Calculated properties

Formula	Space group	System	Theory	Remark	Phonon frequency f_50 at 50% of the accumulated κ_ph [THz]	Phonon mean free path at 50% cumulative thermal conductivity [nm]
cassiterite (O₂Sn)	-	Niᵢ defect, charge state +2, 2 unpaired electrons, free-carrier scattering neglected, defect concentration 1 × 10²⁰ cm⁻³, T = 300 K, RTA	HSE06 (partly with r²SCAN force constants) + T-matrix and Boltzmann transport	the same calculation in r2SCAN missed its lab check on dopants that give free carriers; the defect's scattering is probably a little low; leaves out scattering by the defect's spin or reorientation	2.4	92
β-Si3N4	P63/m	Sr on Si's site, charge -2, Sr relaxed off the site, like an interstitial beside a vacancy, no free-carrier scattering, 1e20 defects/cm³, 300 K, relaxation-time approximation	r²SCAN + T-matrix and Boltzmann transport	this method missed its lab check on dopants that give free carriers; the defect's scattering is probably a little low; this method makes the pure crystal's conductivity far too high	3.2	130
cubic TeZn	-	As_Zn defect, +1 charge state, 1 × 10²⁰ defects per cm³, at 300 K within the relaxation time approximation, excluding scattering by free carriers	HSE06 (partly with r²SCAN force constants) + T-matrix and Boltzmann transport	the same calculation in r2SCAN missed its lab check on dopants that give free carriers; the defect's scattering is probably a little low; from a small supercell, whose images affect the defect strongly	1.2	79
zinc-blende ZnSe	F-43m	F on Se's site, charge +1, F relaxed off the site, no free-carrier scattering, 1e20 defects/cm³, 300 K, relaxation-time approximation	PBEsol (partly with r²SCAN force constants) + T-matrix and Boltzmann transport	the same calculation in r2SCAN missed its lab check on dopants that give free carriers; the defect's scattering is probably a little low; rough, as a distortion around the defect is nearly unstable	1.1	51
monoclinic O₂Zr	-	O vacancy, neutral defect on the threefold-coordinated O site, concentration 1e20 cm^-3, 300 K, BTE in the relaxation-time approximation	PBEsol (partly with r²SCAN force constants) + T-matrix and Boltzmann transport	the same calculation in r2SCAN missed its lab check; the change in the bonds probably reaches beyond the atoms calculated; the host's anharmonic force constants fit less well than usual; a lower structure may have been missed; this charge state may not be the stable one	2.7	23